First-principles data

When MoAg in Cmmm, #65 is calculated with r2SCAN meta-GGA, the density of states N(E) averaged over approximately E_F ± 0.2 eV is 0.692 states/eV per atom and the average v_F is 5.677 10⁵ m/s.

When SiGe in P6_3/mmc, #194 is calculated with LDA (VWN), the density of states N(E) averaged over approximately E_F ± 0.2 eV is 0.348 states/eV per atom and the average v_F is 11.69 10⁵ m/s.

We ran r2SCAN meta-GGA on Ni4SiGe3 in I4mm, #107 and found that its density of states N(E) averaged over approximately E_F ± 0.2 eV is 0.300 states/eV per atom.

When In3CuS3Te2 in P-62m, #189 is calculated with DFT (PBE), the density of states N(E) averaged over approximately E_F ± 0.2 eV is 0.311 states/eV per atom.

When Sr2RuTaO6 in P4/mmm, #123 (-0.8% biaxial strain in the (001) plane) is calculated with SCAN, the density of states N(E) averaged over approximately E_F ± 0.2 eV is 0.179 states/eV per atom, the spin polarization around the Fermi energy is -80.21 % and the maximum local spin moment is 0.789 μB.

When CrBr2 in P-3m1, #164 is calculated with rev-vdW-DF2, the density of states N(E) averaged over approximately E_F ± 0.2 eV is 1.245 states/eV per atom, the average v_F is 1.394 10⁵ m/s, the spin polarization around the Fermi energy is 100 % and the maximum local spin moment is 3.656 μB.

We ran revPBE+D3(BJ) on purple plague (AuAl2) and found that its density of states N(E) averaged over approximately E_F ± 0.2 eV is 0.298 states/eV per atom and its average v_F is 10.88 10⁵ m/s.

We ran SCAN on AgIn in C2/m, #12 (-1.2% biaxial strain in the (001) plane) and found that its density of states N(E) averaged over approximately E_F ± 0.2 eV is 0.292 states/eV per atom and its average v_F is 12.68 10⁵ m/s.